First-principles data

Task: estimate the PBEsol result for LaAgCdSb₂ [P3m1, #156] (strained +3% in shear between [112̄0] and [11̄00]) (remark: without LO-TO splitting).
Answer: highest phonon wavenumber at q = 0 (without LO–TO splitting) 149 cm-1

Task: estimate the rVV10 result for NiO₂F₂ [P1̄, #2] (remark: without LO-TO splitting).
Answer: highest phonon wavenumber at q = 0 (without LO–TO splitting) 1185 cm-1

Q: What does PBEsol give for SnHg2ZnTe4 [Pmm2] (remark: without LO-TO splitting)?
A: The highest phonon wavenumber at q = 0 (without LO–TO splitting) is 192 cm-1.

Task: estimate the PET-OMat-S (machine-learned potential) result for CaBeZn2S4 [P3m1] (remark: without LO-TO splitting).
Answer: highest phonon wavenumber at q = 0 (without LO–TO splitting) 575 cm-1